First-principles data

We ran hybrid DFT (HSE06) on SrGe2Te3 in #164 and found that its E_f is -0.59 eV/atom.
We ran DFT (PBEsol) on Mg2Hg4Te5Se in #8 and found that its E_f is -0.39 eV/atom.
We ran SCAN on LiSbTe2 in #99 (remark: doubtful: it includes the strain energy of another functional's geometry) and found that its E_f is -0.46 eV/atom.
We ran hybrid DFT (HSE06) on BaB2SiS6 in #1 and found that its E_f is -0.99 eV/atom.
When CaNiSn in #129 is calculated with SevenNet-l3i5 (machine-learned potential), the E_f is -0.47 eV/atom.
When TiTe3 in P21/m is calculated with PET-MAD-S 1.6 (machine-learned potential) (remark: doubtful: it includes the strain energy of another functional's geometry), the E_f is -0.59 eV/atom.
When Ce2Fe3CoP4 in #21 is calculated with hybrid DFT (HSE06), the E_f is -0.69 eV/atom.
When V5Cu in Cmmm is calculated with rev-vdW-DF2, the E_f is 0.08 eV/atom.
We ran DFT (r2SCAN) on Rh2InSn in #123 and found that its E_f is -0.42 eV/atom.
When GaAl4PN4 in #1 is calculated with DFT (r2SCAN), the E_f is -1.12 eV/atom.
When Lu2N in R-3m is calculated with DFT (r2SCAN), the E_f is -1.28 eV/atom.
We ran SevenNet-l3i5 (machine-learned potential) on K6B2SbAsP2 in #1 and found that its E_f is -0.35 eV/atom.
We ran r²SCAN+rVV10 on Ti4CoAg in #123 and found that its E_f is -0.17 eV/atom.
When ZnTe in F-43m is calculated with SOGGA, the E_f is -0.35 eV/atom. When ZnTe (F-43m) is measured, the formation enthalpy is -120 kJ/mol (zincblende (B3), 298 K).
We ran MACE-MPA-0 (machine-learned potential) on NbTaCr in #74 and found that its E_f is 0.09 eV/atom.
We ran SCAN on BaCu2Al3 in #191 (remark: doubtful: it includes the strain energy of another functional's geometry) and found that its E_f is -0.27 eV/atom.
When Ca2Pd2Li in Immm is calculated with r²SCAN+D3(BJ)-ATM, the E_f is -0.61 eV/atom.
When ordered Si0.5Ge0.5O2 in #30 is calculated with DFT-LDA, the E_f is -2.58 eV/atom.
When Ba4Zn2AsP3 in Cm is calculated with hybrid DFT (HSE06), the E_f is -1.06 eV/atom.
We ran DFT (r2SCAN) on ordered InP0.6Sb0.4 in #119 and found that its E_f is -0.27 eV/atom.
When NbTiSi2 in #38 is calculated with hybrid DFT (HSE06), the E_f is -0.75 eV/atom.
When zinc-blende beryllium telluride is calculated with RPA@r²SCAN, the E_f is -0.56 eV/atom.
When yttrium fluoroselenide in #186 is calculated with DFT (PBEsol), the E_f is -2.79 eV/atom.
When Ba2HfTiRh2As4 in C222 is calculated with hybrid DFT (HSE06), the E_f is -1.13 eV/atom.